Calculated properties

When SnCoGe in #61 is calculated with GGA-PBE, the maximum local spin moment is 0.000 Bohr magnetons.

We ran r²SCAN on Pd2CoF6 in #136 and found that its maximum local spin moment is 2.680 Bohr magnetons.

When SrYV3O7 in #35 is calculated with r²SCAN, the maximum local spin moment is 1.780 Bohr magnetons.

When Sr3RhCrO6 in #167 is calculated with PBE+U, the maximum local spin moment is 2.980 Bohr magnetons.

We ran HSEsol on Sr2MnFeO6 in P4/mmm and found that its maximum local spin moment is 3.551 Bohr magnetons.

When ordered Ba0.5Sr0.5MnO3 in #187 (ferromagnetic) is calculated with MS2, the maximum local spin moment is 2.643 Bohr magnetons.

When Ni3PbSn in R-3m is calculated with GGA-PBE, the maximum local spin moment is 0.000 Bohr magnetons.

We ran r2SCAN+rVV10 on TiFeO3 in #161 (in the ScFeO3 lattice) and found that its maximum local spin moment is 3.734 Bohr magnetons. Experiment gives unstrained TiFeO3 (R-3) an ordered moment of 4 μB (for Fe, approximate, neutron diffraction).